DFT results

## Tl2PdBr2Cl2 in Cmmm
r2SCAN+rVV10 results
mean Bader basin volume (Tl): 30.2 Å³
mean Bader basin volume (Pd): 21.9 Å³
mean Bader basin volume (Br): 34.4 Å³
mean Bader basin volume (Cl): 28.0 Å³

## Hg2PdBr8 in C2/m, monoclinic
r2SCAN+rVV10 results
mean Bader basin volume (Hg): 23.5 Å³
mean Bader basin volume (Pd): 14.4 Å³
mean Bader basin volume (Br): 33.3 Å³